| Compound | Case | Theory | Remark | Result |
|---|---|---|---|---|
| Ru(CO) adsorbed on the Al/Ru-terminated RuAl(110) surface | - | rev-vdW-DF2 | this method missed its lab check; some starts fell apart, so it may be short-lived | formation energy (against Ru(s), CH4(g), H2O(g) and H2(g)) 2.51 eV |
| interstitial H near the pseudomorphic Al₀.₅Ga₀.₅N/GaN(0001) interface | 6.3 Å into the Al0.5Ga0.5N from interface 1, the Ga face, (0001), of GaN against Al0.5Ga0.5N, bonded to 1 Ga + 1 N at charge +1, bonded to 1 Al + 2 Ga at charge -1, Fermi level at the VBM of GaN, against H2 molecules | HSE06 | one site in one model; its depth differs with its charge; not checked against measurements | formation energy (charge +1) -0.80 eV; formation energy (charge -1) 4.96 eV |
| H interstitial near the interface of SiO₂ on both c-plane faces of 4H-SiC (model no. 3) | 2.0 Å into the amorphous SiO2 from interface 2, the C face, (000-1), of 4H-SiC against SiO2, bonded to 1 C at charge +1, bonded to 1 C at charge -1, Fermi level at the VBM of 4H-SiC, against H2 molecules | HISS | one site in one model; its depth differs with its charge; not checked against measurements | formation energy (charge +1) -0.89 eV |
| SiHI₂ on Cp-covered CoSi(100) (mixed Co/Si termination, initially 1.9 Cp ligands per nm²) | 1.56 nm² cell | optB88-vdW//rev-vdW-DF2 | the same calculation in rev-vdW-DF2 missed its lab check on clean surfaces | formation energy (against HI(g), SiH4(g) and H2(g)) -3.50 eV |
| Rh(cod)Cp adsorbed on Rh(211) precovered with 7.3 CO per nm² | 1.78 nm² cell, cod: 1,5-cyclooctadiene | optB88-vdW//rev-vdW-DF2 | the same calculation in rev-vdW-DF2 missed its lab check on clean surfaces | formation energy (against Rh(cod)Cp(g)) -2.03 eV; change in adsorption energy from the clean surface (positive if weaker) 1.04 eV |
| atomic H adsorbed on Ir(211) precovered with 2.2 (MeCp) per nm² | 1.82 nm² cell | RPBE//rev-vdW-DF2 | the same calculation in rev-vdW-DF2 missed its lab check on clean surfaces | formation energy (against H2(g)) -0.27 eV |
| COOH adsorbed on Ru(0001) precovered with 1.9 chd per nm² | 1.59 nm² cell, chd: 1,3-cyclohexadiene | rev-vdW-DF2 | this method missed its lab check on clean surfaces | formation energy (against H2O(g), CH4(g) and H2(g)) 1.02 eV |
| CH₃CHC on the Al-terminated (101̄1) surface of Ni₂Al₃ | - | r2SCAN+rVV10//rev-vdW-DF2 | the same calculation in rev-vdW-DF2 missed its lab check | formation energy (against CH4(g) and H2(g)) 2.44 eV |
| Cu(cyclo[CCH2CH2CHCHCH2CH2CH])(hfac) adsorbed on Al/Cu-terminated θ-CuAl2(101) | hfac: hexafluoroacetylacetonate | rev-vdW-DF2 | this method missed its lab check | formation energy (against Cu(s), CH4(g), H2O(g), HF(g) and H2(g)) 15.90 eV |
| interstitial H near the interface of SiO2 on relaxed Si0.75Ge0.25(001) | 5.8 Å into the amorphous SiO2 from interface 2, bonded to 1 O at charge +1, bonded to 1 Si at charge -1, Fermi level at the VBM of Si0.75Ge0.25, against H2 molecules | r2SCAN | one site in one model; its depth differs with its charge; not checked against measurements | formation energy (charge +1) 1.53 eV; formation energy (charge -1) 1.91 eV |
| interstitial O in amorphous Ga-Zn oxide (Ga:Zn = 1:2) | at a site where it rests at charge 0 as a peroxide ion, with O bonded to Ga at 1.86 Å, Zn at 2.09 Å, and O bonded to Zn at 1.91 Å, Zn at 2.12 Å, Fermi level at the conduction band minimum, against ½O2 | HISS | a learned potential made the glass; not checked against measurements, and a related check on crystals missed; a single hole may be bound too weakly; one site in one model; includes a lasting rearrangement of the glass; a lower form of another sort isn't counted | formation energy (charge -1) -0.17 eV |
| interstitial Cl in a non-crystalline In-Ga-Zn mixed oxide (In:Ga:Zn = 3:2:1 by moles of metal) | mean over sites, Fermi level at the conduction band minimum, against ½Cl2 | HSE06 | a learned potential made the glass; not checked against measurements | formation energy (charge -1) -0.54 eV |
| fluorine substituting for oxygen in amorphous indium gallium zinc oxide (In:Ga:Zn = 3:1:2) | at an O site originally bonded to In at 2.08 Å, In at 2.16 Å, In at 2.20 Å, In at 2.28 Å, Fermi level at the conduction band minimum, against ½F2 and ½O2 | HISS | a learned potential made the glass; not checked against measurements; one site in one model | formation energy (charge +1) -0.44 eV |
| CHCCHCC adsorbed on the AlCl-precovered (5.5 nm⁻²), Al/Co-terminated CoAl(110) surface | 0.91 nm² cell | RPBE//rev-vdW-DF2 | the same calculation in rev-vdW-DF2 missed its lab check on clean surfaces; an adsorbed state may be short-lived | formation energy (against CH4(g) and H2(g)) 9.27 eV; change in adsorption energy from the clean surface (positive if weaker) 1.69 eV |
| interstitial H near the amorphous SiO₂/β-Ga₂O₃(2̄01) interface | 1.6 Å into the amorphous SiO2 from interface 2, bonded to 1 O at charge +1, bonded to 1 Ga at charge -1, Fermi level at the VBM of β-Ga2O3, against H2 molecules | HSE06 | one site in one model; not converged with the cell's size; its depth differs with its charge; not checked against measurements | formation energy (charge +1) -3.70 eV |
| RuCl adsorbed on Ru/Si-terminated CsCl-type RuSi(110) precovered with 14.4 Si per nm² | 0.97 nm² cell | r2SCAN+rVV10//rev-vdW-DF2 | the same calculation in rev-vdW-DF2 missed its lab check on clean surfaces; an adsorbed state may be short-lived | formation energy (against Ru(s), HCl(g) and H2(g)) -1.56 eV; change in adsorption energy from the clean surface (positive if weaker) -1.72 eV |
| CH2N adsorbed on Al-terminated D023-ZrAl3(110) | - | optB88-vdW//rev-vdW-DF2 | the same calculation in rev-vdW-DF2 missed its lab check | formation energy (against CH4(g), NH3(g) and H2(g)) 0.30 eV |
| atomic Si adsorbed on Ni-terminated δ-Ni2Si(100) (axes b < a < c) precovered with 13.4 Si per nm² | 1.05 nm² cell | RPBE//rev-vdW-DF2 | the same calculation in rev-vdW-DF2 missed its lab check on clean surfaces | formation energy (against SiH4(g) and H2(g)) 0.04 eV |
| a Ga vacancy near the interface of SiO2 on GaN(1-100) | 0.6 Å into the GaN from interface 2, at a site bonded to 3 N + 1 O, Fermi level at the VBM of GaN, against α-Ga | HISS | one site in one model; includes a wider rearrangement of the stack; the carrier is trapped on other atoms nearby; not converged with the cell's size; a hybrid's energy for a metal is a doubtful reference; not checked against measurements | formation energy (charge +2) 2.04 eV; formation energy (charge +1) 3.06 eV |
| O vacancy near the interface of orthorhombic HfO₂(100) on amorphous SiO₂ | 4.5 Å into the orthorhombic HfO2 from interface 2, at a site bonded to 3 Hf, Fermi level at the VBM of orthorhombic HfO2, against O2 molecules | HISS | one site in one model; not checked against measurements | formation energy (charge +2) -1.80 eV; formation energy (charge +1) 2.34 eV; formation energy (charge 0) 7.05 eV; formation energy (charge -1) 13.15 eV; formation energy (charge -2) 19.29 eV |
| chlorine substituting for oxygen in amorphous indium gallium zinc oxide (In:Ga:Zn = 1:1:2) | mean over sites, Fermi level at the conduction band minimum, against ½Cl2 and ½O2 | DD-PBE0 | a learned potential made the glass; not checked against measurements | formation energy (charge +1) 1.88 eV |
| interstitial B near the a-Al₂O₃/a-InGa₃Zn₂O₈ interface | 1.4 Å into the amorphous InGa3Zn2O8 from interface 2, bonded to 4 O at charge +3, bonded to 1 Ga + 2 O at charge +1, Fermi level at the VBM of amorphous InGa3Zn2O8, against α-rhombohedral B | HISS | one site in one model; includes a wider rearrangement of the stack; not checked against measurements | formation energy (charge +2) -6.37 eV |
| self-trapped holes (a peroxide at charge +2) in amorphous InGaZnO4 (cooled at 270 K/ps) | on atoms within a few Å of an O site at the top of the valence band, originally bonded to Zn at 1.94 Å, Zn at 1.99 Å, Zn at 2.00 Å, In at 2.22 Å, Fermi level at the conduction band minimum, against the perfect film | HISS | a learned potential made the glass; not checked against measurements, and a related check on crystals missed; a single hole may be bound too weakly; one site in one model; includes a lasting rearrangement of the glass | formation energy (charge +1) 1.91 eV |
| CH₃CH₂CH on the Mo/Si-terminated (110) surface of tetragonal MoSi₂ | - | r2SCAN+rVV10//rev-vdW-DF2 | the same calculation in rev-vdW-DF2 missed its lab check | formation energy (against CH4(g) and H2(g)) 1.75 eV |